First-principles data

Within r2SCAN+rVV10, an isolated slab with 8 metal-atom layers built from bulk ferroelectric Pca21 HfO2 in the (110) orientation (polar axis c, with 2 H2O taken up on each face per 36 Å² cell) (remark: not checked against measurements) is found to have a mean cation–O bond length for 3-coordinate O at the surface of 2.08 Å, a mean QTAIM charge of surface O with 3 nearest-neighbour cations of -1.31 e, a ⟨M–OH⟩ bond length for surface OH on 1 metal center of 1.98 Å, a mean Bader charge of surface μ_1-OH of -0.67 e, a ⟨d_M–OH⟩ for surface μ_2-OH of 2.16 Å and an average net charge from Bader analysis of surface OH attached to 2 metal centers of -0.69 e.

Within r2SCAN+rVV10, a free-standing (101) film of 8 cation layers cut from polar orthorhombic (Pca21) Hf0.5Zr0.5O2 (polar axis c, Hf and Zr in alternate planes, with 1 H2O taken up on each face and 1 × (H⁺ taken off on the positive face and H⁺ added on the negative face) per 37 Å² cell) (remark: not checked against measurements) is found to have an avg. O bond length (O CN = 3, negative polar face) of 2.13 Å, an average Bader charge of O bonded to 3 cations at the negative polar face of -1.32 e, a mean bond distance of OH with 1 neighboring cation at the surface with negative polarization charge of 2.02 Å, a mean Bader charge of OH ligands bound to 1 cation on the face at the negative end of the polarization of -0.67 e, an average cation–OH bond length for 2-fold coordinated OH on the negative polar surface of 2.18 Å and a mean atoms-in-molecules (AIM) charge of OH shared by 2 cations on the negatively poled face of -0.70 e.

an isolated slab with 8 metal-atom layers built from bulk non-polar Pbcn ZrO2 in the (101) orientation (indexed on a 5.0 × 5.6 × 5.2 Å cell, with 2 H2O taken up on each face per 41 Å² cell) was studied in r2SCAN+rVV10 (remark: not checked against measurements; the Pbcn crystal isn't quite a minimum; it may have no barrier to the lower form; only metastable), where its mean cation–O bond length for 3-coordinate O at the surface equals 2.12 Å, its mean QTAIM charge of surface O with 3 nearest-neighbour cations equals -1.33 e, its ⟨M–OH⟩ bond length for surface OH on 1 metal center equals 1.99 Å, its mean Bader charge of surface μ_1-OH equals -0.66 e, its ⟨d_M–OH⟩ for surface μ_2-OH equals 2.22 Å and its average net charge from Bader analysis of surface OH attached to 2 metal centers equals -0.71 e.